PET-OMAD-S (machine-learned potential) predicts that Ba4TeO3 (Pm-3m) has a bulk modulus K of 47 GPa. AM05 predicts that tetragonal ordered Ta₀.₃₇₅Nb₀.₆₂₅ (P4/mmm, No. 123) has an E_form of 0.00 eV atom⁻¹. PBEsol predicts that monoclinic Cs₂NaInBr₄ (P2/m, No. 10) has a m_e* of 0.57 m_0. r2SCAN predicts that trigonal LaSnSbS₆ (P312, No. 149) has a V/N of 25.5 Å3/atom. PBEsol predicts that cubic ScZrW₄ (F4̄3m, No. 216) (ε_biax = -2.25% in the (111) plane, all other strains zero) has a density of states within about 0.2 eV of the Fermi energy of 0.625 states/eV per atom, an elastic strain energy of 29.22 meV per atom and a mean in-plane stress (negative in compression) of -12.18 GPa. PBEsol predicts that tetragonal Fe₂CuAl₃ (P4/mmm, No. 123) (remark: without LO-TO splitting) has a highest Γ-point phonon frequency of 379 cm^-1. r2SCAN gives tetragonal LaB₂C₂ (P4/mbm, No. 127) a bulk resistivity at room temperature of 14.4 μΩ·cm. PBEsol predicts that hexagonal Ti₄GaC₂As (P6̄m2, No. 187) has a bulk resistivity at room temperature of 41.1 μΩ·cm. HSE06 predicts that cubic La₃SnP₄ (Pm3̄m, No. 221) (remark: doubtful) has a density of states within about 0.4 eV of the Fermi energy of 0.133 states/eV per atom. TASK predicts that rhombohedral As₂Sb₂S₃ (R3̄m, No. 166) has a density of states within about 0.2 eV of the Fermi energy of 0.112 states/eV per atom. HSE06 gives Cs2TiF6 (P-3m1) (on the lattice of Cs2HfF6) a computed VBM–CBM gap of 7.28 eV. PBEsol gives trigonal Cu₂Al₇ (P3̄1m, No. 162) (remark: doubtful) a density of states within about 0.2 eV of the Fermi energy of 0.329 states/eV per atom. r2SCAN+rVV10 gives orthorhombic AlYGaSn (Pmmm, No. 47) a computed VBM–CBM gap of 0.00 eV. HSE06 gives tetragonal ZrPbO₄ (I4₁/a, No. 88) a computed VBM–CBM gap of 2.98 eV. vdW-DF2 predicts that Al3B2P5 (R3m) (remark: doubtful: it includes the strain energy of another functional's geometry) has an E_form of -0.45 eV atom⁻¹. PBEsol predicts that ScHfCu2 (I4/mmm) has a bulk modulus K of 120 GPa. PET-OMAD-S (machine-learned potential) gives trigonal InGaAsBi (P3m1, No. 156) an elastic constant C44 of 16.52 GPa, an isotropic Poisson ratio (VRH) of 0.313, an aggregate compressional wave velocity V_P of 3.327 km s⁻¹, a transverse sound velocity v_t of the polycrystalline aggregate of 1.735 km s⁻¹ and an elastic Debye temperature θ_D of 186.3 K. LDA gives monoclinic AgAsO₃ (C2/m, No. 12) (remark: doubtful: the gap is so narrow that the bands may be inverted) a m_e* of 0.22 m_0. r2SCAN gives rhombohedral ScAgSeTe (R3̄m, No. 166) a harmonic mean of the directional hole effective masses of 0.719 m_0. r2SCAN gives Cd4Bi6O13 (Amm2) (on the lattice of Ca4Bi6O13) an average nearest-neighbor distance of 2.137 Å and an average distance from the Cd site to its 7 nearest neighbors of 2.443 Å. r2SCAN predicts that hexagonal MgSi₅ (P6̄m2, No. 187) has an E_form of 0.60 eV atom⁻¹. rVV10 predicts that monoclinic Zr₂SnS₆ (C2/m, No. 12) has a m_e* of 0.63 m_0. r2SCANh predicts that tetragonal BaAgO₂ (P4/mmm, No. 123) has a V/N of 16.6 Å3/atom. PBEsol gives orthorhombic Ca₂P (Pnnm, No. 58) (cell parameters taken from Sr₂P) an average nearest-neighbor distance of 2.956 Å and an average distance from the Ca site to its 3 nearest neighbors of 3.002 Å. r2SCAN gives rhombohedral BaNi₂Cd (R3̄m, No. 166) a lowest optical phonon frequency at Γ (imaginary shown as negative) of 47.68 cm^-1. r2SCAN+D3(BJ) gives Hf3S3Se2Te (P3m1) a density of states within about 0.2 eV of the Fermi energy of 0.157 states/eV per atom. r2SCAN gives cubic Mn₃Pb (Fm3̄m, No. 225) (cell parameters taken from Mn₃Ge) a magnetic moment of 1.78 Bohr magnetons per atom. PBEsol gives rhombohedral In₂Al₅As₄Bi₃ (R3m, No. 160) a modulus of rigidity (Hill average) of 22.98 GPa, a Hill Young's modulus E_H of 59.96 GPa, an elastic constant C11 of 84.44 GPa, an elastic constant C12 of 36.35 GPa, an elastic constant C13 of 30.36 GPa and an elastic constant C33 of 96.87 GPa. HSE06+D3(BJ) predicts that rhombohedral VSTe (R3̄m, No. 166) has a bulk modulus K of 40 GPa. r2SCAN predicts that rhombohedral Ga₄Al₃PAs₆ (R3m, No. 160) (+3% [0001] uniaxial strain, lateral dimensions fixed) (remark: without LO-TO splitting) has a highest Γ-point phonon frequency of 396 cm^-1. HSE06 gives tetragonal Mn₃Co₄Ge (I4/mmm, No. 139) (ε_biax = +1.6% in the (100) plane, all other strains zero) (remark: doubtful) an elastic strain energy of 3.926 meV per atom and a mean in-plane stress (negative in compression) of 2.633 GPa. PET-OMat-S (machine-learned potential) gives rhombohedral InGa₄Al₃As₈ (R3m, No. 160) an E_form of -0.36 eV atom⁻¹.